formula	symmetry	system	theory	remark	result
Ni₃GaTe₂	P6₃/mmc	two-dimensional (2D) nanosheet, 1L	HSE06+D3(BJ)	-	work function φ 4.48 eV
samarium oxysulfide	P3̄m1	-	hybrid DFT (HSE06)	-	maximum atom-resolved spin moment 4.886 μB
Sc₄Ir₃Ni	I4/mmm	-	DFT (r2SCAN)	-	average DOS within approximately ±0.4 eV of the Fermi level 0.407 states/eV per atom
K2PbSn2Se4	C2/m	(010) surface, 8.3 Å film	r2SCAN+rVV10	-	E_vac − E_VBM 4.08 eV
Pb₂TiSnO₆	R3	In atom occupying a Pb lattice site (site 2 of 2), 1 of 8 replaced	r2SCAN+rVV10	-	total magnetization of the cell 1 μB; maximum atom-resolved spin moment 0.226 μB
GaSe₂	P1̄	-	HSE06+D3	-	theoretical lowest direct band-gap energy E_dir 1.369 eV
Ta2Se	P4/nmm	Ru substituting for Ta (13-fold site), 1 in 16	rMS-RPBEl	doubtful: it includes the strain energy of another functional's geometry	substitution energy E_sub 0.39 eV
tungsten ditelluride	P6̄m2	two-dimensional (2D) nanosheet, layer count 2	rev-vdW-DF2	-	E_vac − E_VBM 4.76 eV